DFT results

According to HSE, a complex of F replacing O and Si replacing Y (FO–SiY) in bixbyite Y$_2$O$_3$ has a binding energy (positive if they attract) (F_O(+1) + Si_Y(+2) → F_O–Si_Y(+3)) of 0.12 eV, a binding energy (positive if they attract) (F_O(+1) + Si_Y(+1) → F_O–Si_Y(+2)) of 0.34 eV, a binding energy (positive if they attract) (F_O(+1) + Si_Y(-1) → F_O–Si_Y(0)) of 1.09 eV, a binding energy (positive if they attract) (F_O(0) + Si_Y(-1) → F_O–Si_Y(-1)) of 1.14 eV and a binding energy (positive if they attract) (F_O(-1) + Si_Y(-1) → F_O–Si_Y(-2)) of 0.90 eV.

According to r2SCAN with HSE06 band edges, Ti on the In site (TiIn) in In$_2$Ti$_2$O$_7$ (C2/m) (at the allowed chemical potentials that minimize its formation energy) (remark: further charges may be stable) has a formation energy with Fermi level at valence band top (charge +1) of -3.12 eV, a formation energy with Fermi level at valence band top (charge 0) of 0.82 eV and a formation energy with Fermi level at valence band top (charge -1) of 6.57 eV.